First-principles data

DFT (PBEsol) predicts that SnPbSi (P3̄m1) has a computed bandgap of 0.00 eV.
DD-r2SCANH gives SbInS3 (P21/m) a computed bandgap of 1.39 eV.
HISS gives BiAsO₄ (Pbcn) a computed bandgap of 4.96 eV.
optB88-vdW gives Ba₃MgO (Pm3̄m) ((001) biaxial strain, ε = +2%) a computed bandgap of 0.00 eV.
GW (G₀W₀@r2SCAN) predicts that RbSnInBr₅Cl (P1) has a computed bandgap of 4.01 eV.
PBE0 gives KNaAg₂C₄N₄ (P2/m) a computed bandgap of 5.26 eV.
DFT-LDA predicts that VPd (P4/nmm) (fixed TaPd cell) has a computed bandgap of 0.00 eV.
HSE06 hybrid DFT predicts that PtAg₃ (C2/m) has a computed bandgap of 0.00 eV.
HSE06 hybrid DFT predicts that BaMgSe₂ (P4/mmm) has a computed bandgap of 1.11 eV.
HSE06 hybrid DFT predicts that SrCaCl4 (P4/nmm) (2 + 2 superlattice) has a computed bandgap of 6.49 eV.
HSE06 hybrid DFT gives Sm3YO4Br4 (I4mm) (remark: doubtful: it relaxed to a cell whose proportions differ from the given one's by over 8%) a computed bandgap of 3.37 eV.
GW (G₀W₀@r2SCAN) gives PbCdSe₂ (R3̄m) (uniaxially strained by +2% along [0001]) a computed bandgap of 0.97 eV.